r²SCAN gives the (11-20) facet of VAg6F12 (R-3, No. 148) (outermost layer Ag, subsurface F and AgF) a work function φ of 6.2 eV.
r2SCAN+rVV10 with HSE06 band edges predicts that a Pr-for-Cu substitution in monoclinic CuAsO₄ (C2/m, no. 12) (in equilibrium with the host's decomposition products) (remark: further charges may be stable) has a formation energy in the 0 charge state with the Fermi level at the valence band maximum of 1.86 eV.
DD-RSH-CAM gives Co_i in monoclinic gallium(III) oxide (remark: further charges may be stable) a zero-phonon line (ZPL) for electron capture at q = +3 of 3.53 eV, a lattice relaxation energy for electron capture by the +3 charge state of 1.21 eV, a mean phonon energy of the q → q − 1 electron-capture transition with q = +3 of 80 meV, a lower bound on the Huang–Rhys factor S for electron capture in charge state +3 of 15.1, a classical barrier for nonradiative electron capture in the +3 charge state of 1.11 eV and a free-to-bound emission peak (radiative electron capture, initial q = +3) of 2.32 eV.
HSE predicts that C on S's site next to Nb on Mo's site in 2H-MoS2 (P63/mmc) has a double acceptor level (2-/-) above Ev of 1.18 eV and a double acceptor level (2-/-) below Ec of 0.25 eV.
r²SCAN predicts that the (201) surface of La2Pd2In (P4/mbm) (ending in Pd over La) has a direction-averaged surface stress (tensile positive) of 0.9 N/m.
r2SCAN+U gives the (101) facet of FeNaK2O3 (Cmme, No. 67) (outermost layer KFe, subsurface 2 O) an occupied surface-state energy referenced to the valence band top of 0.36 eV, an unoccupied surface-state position below the conduction band edge of 1.38 eV and a direction-averaged surface stress (tensile positive) of 0.2 N/m.
r²SCAN gives a Hf_In-C_O pair in cubic indium(III) oxide (remark: C_O–Hf_In(+7) may not be converged; C_O(+6) may not be converged) a pair binding energy for (C_O–Hf_In)[7+] from C_O[6+] + Hf_In[+] (energy cost of separating the pair) of -2.18 eV.
r²SCAN gives the (211) facet of skutterudite-type NiSb3 (outermost layer 2 Sb, subsurface Sb) a work function φ of 4.6 eV.
r2SCAN+rVV10 with HSE06 band edges gives F_O in C2H10As2N2O4 (C2/c, No. 15) (at (0.16, 0.5, 0.52), Wyckoff 8f, μi from equilibrium with the crystal's decomposition phases) a defect formation energy with EF halfway between the VBM and CBM of 1.43 eV.
r²SCAN predicts that Mg2SnGeN4 (Pmn21) has a minimum Ge–N interatomic distance of 1.86 Å, a minimum Mg–N interatomic distance of 2.05 Å and a minimum Sn–N interatomic distance of 2.05 Å.
r2SCAN with HSE06 band edges predicts that Zn_Ca in Zn2CaAs2 (P-3m1, No. 164) (in the growth environment that most promotes this defect) has a defect formation energy with EF halfway between the VBM and CBM of 0.57 eV.
r2SCAN with HSE06 band edges gives N_Se in RuAsSe (P2_1, No. 4) (Wyck. 2a, frac. coords. 0.16 0.37 0.57, most defect-favoring growth limit) (remark: further charges may be stable) a defect formation energy with EF halfway between the VBM and CBM of 3.16 eV.
r²SCAN gives the (11-20) surface of In3AlO6 (R-3) (ending in half a plane of O over O and 2 In, from the bulk band edges) an IP of 6.9 eV.
r²SCAN predicts that the (111) surface of Li3Pd (Fm-3m) (ending in Li over Li and Pd and, on the other side, ending in Li over Pd) has an averaged surface energy E_surf of 0.71 J m-2 and an azimuthally averaged mean surface stress (tensile > 0) of 0.8 N/m.
r2SCAN with HSE06 band edges predicts that N on As's site in FeSi4As4 (P1) (site 1a at 0.76 0.66 0.57, in the growth that favours it most) (remark: further charges may be stable) has a formation energy in the 0 charge state with the Fermi level at the valence band maximum of 2.51 eV, a formation energy in the -1 charge state with the Fermi level at the valence band maximum of 4.13 eV and a formation energy in the -2 charge state with the Fermi level at the valence band maximum of 5.60 eV.
HSE gives a random alloy of Y1.875Sb0.125O3 (Ia-3) a computed energy band gap of 4.0 eV.
PBE0 predicts that F on O's site next to a vacancy of Si in Si2N2O (Cmc21) (remark: the host may rearrange around F_O–v_Si(0)) has an acceptor level (-/0) above Ev of 2.94 eV.
r2SCAN with HSE06 band edges gives S on N's site in Sc2(CN2)3 (R-3c) an emission FWHM at 300 K for hole capture in charge state -1 of 0.76 eV.
r²SCAN predicts that the (001) facet of Pt3NiMg4 (I4/mmm, No. 139) (outermost layer half a plane of Pt, subsurface 2 Mg) has a surface formation energy of 1.8 J m-2.
CCSD(T) embedded in RPA+ predicts that neutral V_I in rock-salt potassium iodide (net charge 0, unpaired electrons: 1) (remark: this method missed its lab check) has an energy of formation taking half the total energy of an isolated I2 molecule as the reference of 4.26 eV.
r2SCAN with HSE06 band edges gives Mg on Ga's site in BiGaIr2S6 (P21/m) (in the growth that favours it most) a defect formation energy with EF halfway between the VBM and CBM of 0.63 eV.
r²SCAN gives the (10-11) facet of CaCu5-type Cu5Sr (outermost layer half a plane of Cu, subsurface Cu and SrCu2) an outward relaxation of surface Cu atoms relative to the slab center of -0.21 Å.
HSE gives V_N in Al3YN4 (Cm, No. 8) (Wyckoff position 2a (0.57, 0, 0.27)) (remark: further charges may be stable) a triple donor level (2+/3+) above Ev of 0.53 eV, a triple donor level (2+/3+) below Ec of 3.21 eV, a double donor level (+/2+) above Ev of 1.43 eV, a double donor level (+/2+) below Ec of 2.31 eV, a donor level (0/+) above Ev of 2.59 eV and a donor level (0/+) below Ec of 1.14 eV.
r2SCAN with HSE06 band edges gives F on O's site in YZnAsO (P4/nmm) (remark: further charges may be stable) a transition level (-/+) above Ev of 1.78 eV and a transition level (-/+) below Ec of 0.02 eV.